Simulation summary

Si_Ru in a-Ru50Zr50, averaged over sites | r2SCAN (remark: a learned potential made the glass) | net Bader charge of Si: -0.81 e | Bader volume of Si: 18.6 Å3 | on-site magnetic moment of Si: 0 μB | distance from Si to its nearest neighbor: 2.51 Å
amorphous Ga2O3, O atom (bonded to 2 Ga; to 3 Ga without the defect; 1.86 Å from the defect) at interstitial H (charge -1; as a hydroxyl; nearest metals Ga at 2.5 Å, Ga at 2.5 Å, Ga at 2.8 Å, Ga at 2.9 Å and Ga at 3.1 Å) | HSE06 on r²SCAN geometries (remark: such values missed their lab check; a learned potential made the glass; metals trap two of the electrons; the sign means little, as η is near 1) | nuclear quadrupole coupling constant C_Q of ¹⁷O: 4.67 MHz
h-BN (P63/mmc), H_i-Mg_B complex, at the measured lattice, charge +1, spin 1/2, about C1 symmetry, nucleus: H with 1 N at 1.02 Å and 1 Mg at 2.12 Å, part of the defect, 2.28 Å from the atom with the most spin | r²SCAN on HSE06 geometries | ¹H Fermi contact coupling: 2.17 MHz | T(¹H) (A∥ = A_iso + 2T): 3.86 MHz | local spin population from Voronoi analysis: 0.009 electrons
hydroxylated α-Al2O3(0001), with 15.3 bridging OH per nm², band of the O-H stretch of hydrogen-bonded OH bonded to two Al and Hf (the lower in wavenumber of 2 such; one mode per cell) at the reacting site after the step O-H* + Hf(OMe)4 → O-Hf(OMe)3* + MeOH, 1.4 nm² cell | rev-vdW-DF2 (remark: such values missed their lab check in r2SCAN+rVV10; the product may have lower forms) | ν̃_harm: 3478 1/cm
amorphous 3:1:2 indium-gallium-zinc oxide, In atom (bonded to 5 O; 3.85 Å from the defect) at an O vacancy (charge +2; the missing O was bonded to 4 In; nearest metals In at 2.3 Å, In at 2.4 Å, In at 2.5 Å, In at 2.6 Å and Ga at 3.5 Å) | HSE06 on r²SCAN geometries (remark: such values missed their lab check, which had only other elements; a learned potential made the glass) | ¹¹⁵In quadrupole coupling C_Q (eQV_zz/h): -224 MHz
α-quartz SiO2, S_O-Hf_Si complex, charge +1, spin 1/2, about C1 symmetry, nucleus: O with 2 Si at 1.60 to 1.62 Å, 3.05 Å from the atom with the most spin, the lower in isotropic coupling's size of 2 such | r²SCAN on HSE06 geometries | CQ(¹⁷O): -5.03 MHz | local spin population from Voronoi analysis: 0.028 electrons
reaction Al(dmap)(CH3)2* → Al(CH3)2* + dmap* on Cu(111), dmap: 1-dimethylamino-2-propoxide | rev-vdW-DF2 (remark: this method missed its lab check; DFT didn't follow the whole path) | forward activation barrier from the adsorbed reactant: 1.08 eV | saddle-point energy with respect to the gaseous reactant: 0.13 eV
Mo(110) covered by a half-monolayer O adlayer in threefold hollows, (2×1) periodicity, one impact of a neutral 50 eV Ar atom, incident at 55° from the normal, on a line that passes 1.28 Å from O 1.1 Å above the top and 1.56 Å from Mo at the top, slab at 0 K | r²SCAN molecular dynamics (remark: one trajectory, not a mean) | Ar projectile depth at deepest penetration (from the topmost host atom, positive downward): -1.69 Å | projectile–Mo distance of closest approach: 2.00 Å | projectile–O distance of closest approach: 1.63 Å | peak recoil kinetic energy of any single Mo atom in the slab: 2.33 eV | peak recoil kinetic energy of any single O atom in the slab: 4.82 eV